ordered GeS₀.₅Se₁.₅ (space group C2), (001)-plane biaxial strain: -2.4%; r²SCAN; mean electron mass 0.73 m_e
Au₂AgN (space group P4/mmm); MS2; calculated band gap 0.00 eV